Computed values

We ran hybrid DFT (HSE06) on Ti(Hf)-Si(Hf) in polar orthorhombic hafnium dioxide (Pca2_1) (charge -3, spin 3/2, about C1 symmetry, nucleus: Si with 3 O at 1.67 to 1.70 Å, part of the defect, 3.24 Å from the atom with the most spin) (remark: a state with opposed spins is lower; the ground state is unsure; the electron may be partly the host's own) and found that its net spin on the atom (in its Voronoi cell) is 0.608 electrons, its net s spin on the atom (in its PAW sphere) is 0.173 electrons, its net p spin on the atom (in its PAW sphere) is 0.173 electrons and its net d spin on the atom (in its PAW sphere) is 0.010 electrons. We ran PBEsol on HSE06 geometries on Te(Si)-B(Si) in elemental silicon (charge 0, spin 1/2, about Cs symmetry, nucleus: Si with 4 Si at 2.35 to 2.36 Å, 5.78 Å from the atom with the most spin, mean of 4 alike) (remark: the cell is far too small for this state; sensitive to the k-mesh) and found that its net spin on the atom (in its Voronoi cell) is 0.005 electrons.